Simulation summary

At the HSE06 hybrid DFT level, Ca4N4SeS [C2] shows an enthalpy of mixing ΔH_mix from the C2/c end members Ca2N2S and Ca2N2Se of 3.819 meV per atom.